Computed values

r²SCAN+D3(BJ) predicts that monoclinic AlGa₅Te₆ (space group Cm) has a hole mass (harmonic mean over directions) of 0.385 m_e, a highest zone-centre vibration of the computed cell of 366.4 cm⁻¹ and an energy of mixing from GaTe and AlTe in the C2/m structure of -3.642 meV/atom.
HISS predicts that TiTa2Pt (space group Ama2) has a density of states within about 0.2 eV of the Fermi level of 0.316 states/eV per atom.